Calculated properties

C on Ga's site with added H near the interface of Al2O3 on cation-terminated In0.5Ga0.5As(001), 2.9 Å into the In0.5Ga0.5As from interface 1, the upper cation-terminated (001) face of In0.5Ga0.5As against Al2O3 by HSE06 (remark: one site in one model; one charge is only metastable; includes a wider rearrangement of the stack; the defect moves or rebonds away from this site; this method missed its lab check) => Fermi level position above the In0.5Ga0.5As VBM where the stable charge state changes between +1 and 0 -0.44 eV, Fermi level position above the In0.5Ga0.5As VBM where the stable charge state changes between 0 and -1 1.95 eV, Fermi level position above the In0.5Ga0.5As VBM where the stable charge state changes between 0 and -2 1.32 eV